Computed values

Gd3Au5O12 (C2/c) by HSE06, on the structure from r2SCAN, of the electrons alone, at long wavelengths => HSE06 birefringence 0.199, HSE06 refractive index 2.347
tetragonal InCdHgAgS4 (I-4) by HSE06 => calculated energy gap 1.3 eV
tetragonal GaAuCd2Te4 (I-42m), temperature: 300 by Boltzmann equation in r2SCAN+rVV10 => direction-averaged lattice thermal conductivity κL at 300 K from dispersion-corrected r2SCAN 0.59 W/(m·K), lattice thermal conductivity along the least conductive direction at 300 K (BTE, r2SCAN) 0.56 W/(m·K), anisotropy factor κ_lat(max)/κ_lat(min) at T = 300 K from the BTE with the r2SCAN meta-GGA 1.10, average frequency-normalised phonon linewidth at 300 K (Boltzmann transport, r2SCAN) 6.94 %, wave-like tunneling fraction of the lattice thermal conductivity at 300 K from the Boltzmann transport equation with r2SCAN 19.20 %
RhBO3 (R-3c) by r2SCAN, quasi-harmonic to first order => direction-averaged linear expansion coefficient αL(300 K) computed with the r2SCAN functional 4.4 ppm/K, linear thermal expansivity α averaged from 300 K to 1000 K using the r2SCAN meta-GGA 6.0 ppm/K, Grüneisen γ (300 K, r²SCAN) 1.04, thermal pressure coefficient αK_T at 300 K calculated with r²SCAN 2.81 MPa/K, r2SCAN lattice thermal expansion coefficient (1/a)(da/dT) at 300 K 1.0 ppm/K, linear thermal expansion coefficient along the b axis at 300 K (r2SCAN) 1.0 ppm/K
rhombohedral TiKO2 (R-3m) by r2SCAN => G-modulus 64 GPa, modulus of elasticity in tension 161 GPa
(100) cubic YCaTe2 surface (Fd-3m) by r2SCAN => WF 2.9 eV
tetragonal AlSbO4 (I4_1md) by HSE06 => net magnetization 0.0 μ_B/atom
La2Bi12O14(TeO3)4TeSe2 (Fmm2) by r2SCAN+rVV10 => mean atomic volume 17 Å3/atom
(101) tetragonal Sn4Au4Hf3 surface (I-42m) by r2SCAN => IP 4.5 eV
tetragonal CdCs2GeTe4 (I-42m) by r2SCAN+rVV10 => bulk modulus B0 19 GPa
trigonal Au3GdO6 (P-3m1) by r2SCAN => G-modulus 35 GPa, modulus of elasticity in tension 95 GPa
(0001) trigonal AlFeNaH6 surface (P312), treated as non-magnetic by r2SCAN+rVV10 => surface formation energy 0.6 J/m²
(100) tetragonal Cd3Mg2Se5 surface (I-4m2) by r2SCAN+rVV10 => surface formation energy 0.5 J/m²
(001) tetragonal MoV2Si surface (P4_2/mmc) by r2SCAN => surface formation energy 2.8 J/m²
orthorhombic IrGeAs (Pmn2_1) by r2SCAN+rVV10 => net magnetization 0.0 μ_B/atom
Pd7Ga2O10 (C2/m) by a learned potential, on a structure that the potential relaxed and DFT didn't => volume of the MLFF-optimized structure without DFT optimization 11.57 Å3/atom